Simulation summary

DFT (r2SCAN) run on Ca2In (space group Pnma), (101) surface, ending in Ca over In and Ca finished: direction-averaged surface stress (tensile positive) = 0.1 N/m
DFT (r2SCAN) run on Zr2Co6B (space group Fm-3m), (110)-oriented surface, terminated by 2 Co over Zr2Co2B finished: direction-averaged surface stress (tensile positive) = 2.7 N/m
DFT (r2SCAN) run on Cu2CdSiTe2S2 (space group C2), (100)-oriented surface, terminated by a half layer of Cu over Te finished: direction-averaged surface stress (tensile positive) = 0.1 N/m
DFT (r2SCAN) run on TiNiSi-type MnNiGe, (100)-oriented surface, terminated by Mn over Ni finished: direction-averaged surface stress (tensile positive) = -3.2 N/m
DFT (r2SCAN) run on CuZrF6 (space group P-1), (100)-oriented surface, terminated by a half layer of Cu over F finished: direction-averaged surface stress (tensile positive) = -0.1 N/m
r2SCAN+rVV10 run on Y6IrI10 (space group P-1), (010)-oriented surface, terminated by I over I and Y finished: direction-averaged surface stress (tensile positive) = 0.0 N/m
DFT (r2SCAN) run on Ni2MnGa (space group I4/mmm), (001)-oriented surface, terminated by a half layer of MnGa over 2 Ni finished: direction-averaged surface stress (tensile positive) = 1.8 N/m
DFT (r2SCAN) run on BaPt (space group P63/mmc), (0001)-oriented surface, terminated by a half layer of Pt over Ba finished: direction-averaged surface stress (tensile positive) = 0.8 N/m
DFT (r2SCAN) run on Fe2MnSi (space group Fm-3m), (110) surface, ending in Fe2MnSi over Fe2MnSi finished: direction-averaged surface stress (tensile positive) = -0.3 N/m
DFT (r2SCAN) run on BaFe2As2 (space group I4/mmm), (001)-oriented surface, terminated by a half layer of Ba over As finished: direction-averaged surface stress (tensile positive) = 0.2 N/m
DFT (r2SCAN) run on WMo3 (space group P4/mmm), (001)-oriented surface, terminated by a half layer of Mo over Mo and W finished: direction-averaged surface stress (tensile positive) = 4.2 N/m
DFT (r2SCAN) run on Er5Mg24 (space group I-43m), (110)-oriented surface, terminated by 2 Mg over ErMg2 finished: direction-averaged surface stress (tensile positive) = 0.3 N/m